r2SCAN+rVV10 run on MoRh5Ga4 [P4/mmm], (101) surface, 11.3 Å film finished: specific surface energy = 2.51 J m-2
PET-MAD-S 1.6 (machine-learned potential) run on Ir₅Rh₄ [I4/mmm], (100) surface, 4.0 Å thick film finished: specific surface energy = 2.62 J m-2
LDA run on BaPd₂Ga [P6₃/mmc], (101̄0) surface, 7.6 Å thick film (remark: doubtful: it includes the strain energy of another functional's geometry) finished: specific surface energy = 1.39 J m-2
PBEsol run on CoPt [P3̄m1], (101̄0) surface, 4.6 Å thick film (remark: doubtful: the cells may differ in a second way, such as a distortion that only some of them made, so their differences needn't come from the stated change) finished: specific surface energy = 1.99 J m-2
HSE06 run on CaHgSn [P6₃mc], (101̄0) surface, 8.3 Å thick film (remark: doubtful: it includes the strain energy of another functional's geometry) finished: specific surface energy = 0.94 J m-2
r2SCAN+SOC run on In₃Sn [Pm3̄m], (111) surface, 5.4 Å thick film finished: specific surface energy = 0.34 J m-2
PET-MAD-S 1.6 (machine-learned potential) run on ScZr₄N₄ [I4/m], (001) surface, 9.1 Å thick film finished: specific surface energy = 1.70 J m-2
PET-OMat-S (machine-learned potential) run on CaAg₂Se₂ [P3̄m1], (112̄0) surface, 6.4 Å thick film finished: specific surface energy = 0.45 J m-2
PBEsol run on Hf2BN [Cmcm], (001) surface, 9.5 Å film finished: specific surface energy = 2.91 J m-2
LDA run on Ti3AsSe3 [P63/m], (0001) surface, 8.8 Å film (remark: doubtful: it includes the strain energy of another functional's geometry) finished: specific surface energy = 1.20 J m-2
LDA run on CaMg₂S₃ [P3̄m1], (101̄0) surface, 9.8 Å thick film (remark: doubtful: it includes the strain energy of another functional's geometry) finished: specific surface energy = 1.38 J m-2
r2SCAN run on TlTaSe₃ [Pnma], (001) surface, 14.7 Å thick film finished: specific surface energy = 0.13 J m-2
HSE06 run on Mg₃HfTi₂N₆ [C2/m], (010) surface, 4.6 Å thick film finished: specific surface energy = 3.02 J m-2
rMS-RPBEl run on Y₃CoAl₃Sn₂ [P6̄2m], (101̄0) surface, 18.6 Å thick film (remark: doubtful: it includes the strain energy of another functional's geometry) finished: specific surface energy = 0.99 J m-2
r2SCAN run on Mn₂VS₄ [C2/m], (001) surface, 10.4 Å thick film (remark: doubtful) finished: specific surface energy = 1.17 J m-2
HSE06 run on AgCu₃In [P1̄], (001) surface, 6.1 Å thick film (remark: doubtful: it includes the strain energy of another functional's geometry) finished: specific surface energy = 0.96 J m-2
PBEsol run on ilmenite-type ZnGeO3 [R-3], (10-11) surface, 8.2 Å film finished: specific surface energy = 1.43 J m-2
PET-OMat-S (machine-learned potential) run on HgGeSe [Pmn21], (100) surface, 9.7 Å film finished: specific surface energy = 0.20 J m-2
LDA run on SrMgZn₂Ge₂ [P3̄m1], (112̄0) surface, 6.4 Å thick film (remark: doubtful: it includes the strain energy of another functional's geometry) finished: specific surface energy = 1.07 J m-2
LDA run on In3GaAlSb5 [Imm2], (100) surface, 9.0 Å film (remark: doubtful: it includes the strain energy of another functional's geometry) finished: specific surface energy = 0.59 J m-2
r2SCAN+SOC run on Nb4GeC2Sb [P-6m2], (11-20) surface, 6.5 Å film (remark: doubtful: it includes the strain energy of another functional's geometry) finished: specific surface energy = 2.07 J m-2
HISS run on Pt₄AgCu₅ [P4/mmm], (101) surface, 8.1 Å thick film (remark: doubtful: it includes the strain energy of another functional's geometry) finished: specific surface energy = 1.67 J m-2
HSE12s run on SrPt₂Si [P6₂22], (112̄0) surface, 4.1 Å thick film (remark: doubtful: it includes the strain energy of another functional's geometry) finished: specific surface energy = 1.22 J m-2
HSE06 run on Pt₂Ni₈Ga [C2/m], (110) surface, 3.5 Å thick film (remark: doubtful: it includes the strain energy of another functional's geometry) finished: specific surface energy = 1.76 J m-2
PET-OMat-S (machine-learned potential) run on Nb₆Mn₇ [R3̄m], (101̄1) surface, 8.2 Å thick film finished: specific surface energy = 2.68 J m-2
r2SCAN run on Ta₂Ru [P4/mmm], (110) surface, 6.7 Å thick film finished: specific surface energy = 2.66 J m-2
PBEsol run on Ga₄AlAs₅ [Cm], (010) surface, 8.1 Å thick film finished: specific surface energy = 0.70 J m-2
r2SCAN run on wilkmanite (Ni₃Se₄) [C2/m], (001) surface, 5.3 Å thick film finished: specific surface energy = 0.72 J m-2
r2SCAN run on Fe₈Ir [I4/mmm], (110) surface, 12.1 Å thick film finished: specific surface energy = 2.61 J m-2
SOGGA run on Ir₅Co₄ [I4/mmm], (100) surface, 7.8 Å thick film (remark: not the ground state; doubtful: it includes the strain energy of another functional's geometry) finished: specific surface energy = 3.30 J m-2
PBEsol run on PbClBr [Pnma], (110) surface, 3.9 Å thick film finished: specific surface energy = 0.17 J m-2
LDA run on HfCoSi [P4/nmm], (100) surface, 9.2 Å thick film (remark: doubtful: it includes the strain energy of another functional's geometry) finished: specific surface energy = 2.92 J m-2